Cs$_2$CaClI$_3$ (space group Immm) by PBEsol -> wavenumber of the lowest-lying optical phonon at the Brillouin zone centre (negative if imaginary) 12.75 cm-1
Ca$_2$Mg$_3$Ag (space group P6$_3$/mmc) by PBEsol -> wavenumber of the lowest-lying optical phonon at the Brillouin zone centre (negative if imaginary) 57.64 cm-1
Mn$_2$CoZn (space group F$\bar{4}$3m) by MACE-MPA-0 (machine-learned potential) -> wavenumber of the lowest-lying optical phonon at the Brillouin zone centre (negative if imaginary) 171.5 cm-1
Ti$_8$Nb (space group I4/mmm) by PET-OMAD-S (machine-learned potential) (remark: doubtful: it relaxed to a cell whose proportions differ from the given one's by over 8%) -> wavenumber of the lowest-lying optical phonon at the Brillouin zone centre (negative if imaginary) 69.36 cm-1
TiCoAl (space group P-62m) by PBEsol -> wavenumber of the lowest-lying optical phonon at the Brillouin zone centre (negative if imaginary) 146.7 cm-1
FrInO2 (space group I-42d) by PBEsol -> wavenumber of the lowest-lying optical phonon at the Brillouin zone centre (negative if imaginary) 57.14 cm-1, average ε$_∞$ 4.197, static refractive index n(0) averaged over directions 2.049
FeCoPt (space group I4mm) by MACE-MPA-0 (machine-learned potential) -> wavenumber of the lowest-lying optical phonon at the Brillouin zone centre (negative if imaginary) 114.8 cm-1
ZrSnS$_4$ (space group P2$_1$) by PBEsol -> wavenumber of the lowest-lying optical phonon at the Brillouin zone centre (negative if imaginary) 55.90 cm-1
Co$_4$PdNi (space group P3m1) by PBEsol -> wavenumber of the lowest-lying optical phonon at the Brillouin zone centre (negative if imaginary) 66.56 cm-1
ScZr$_3$Cu$_4$ (space group P4/mmm) by SevenNet-0 (machine-learned potential) -> wavenumber of the lowest-lying optical phonon at the Brillouin zone centre (negative if imaginary) 51.38 cm-1
MgRuCoSi (space group F-43m) by PBEsol -> wavenumber of the lowest-lying optical phonon at the Brillouin zone centre (negative if imaginary) 212.4 cm-1
Ba$_2$MgAu$_6$Si (space group R$\bar{3}$m) by PBEsol -> wavenumber of the lowest-lying optical phonon at the Brillouin zone centre (negative if imaginary) 27.45 cm-1
Ti$_5$Ru$_4$Zn (space group P4/mmm) by PBEsol -> wavenumber of the lowest-lying optical phonon at the Brillouin zone centre (negative if imaginary) 71.43 cm-1
Cd$_3$HgS$_2$Se$_2$ (space group R3m) by PBEsol -> wavenumber of the lowest-lying optical phonon at the Brillouin zone centre (negative if imaginary) 23.74 cm-1
Zr$_2$NiZn$_3$ (space group P6$_3$/mmc) by PBEsol -> wavenumber of the lowest-lying optical phonon at the Brillouin zone centre (negative if imaginary) 83.36 cm-1
Ag$_2$SiTe$_3$ (space group Cc) by PBEsol -> wavenumber of the lowest-lying optical phonon at the Brillouin zone centre (negative if imaginary) 21.38 cm-1